First-principles data

1. pyrite-type palladium diselenide (0 1 0) surface, 6.3 Å slab: PBE density of states within about 0.2 eV of the Fermi energy 0.247 states/eV per atom
2. InTi in P4/mmm: PBEsol density of states within about 0.2 eV of the Fermi energy 0.790 states/eV per atom, mean magnitude of the group velocity on the Fermi surface 3.710 10⁵ m/s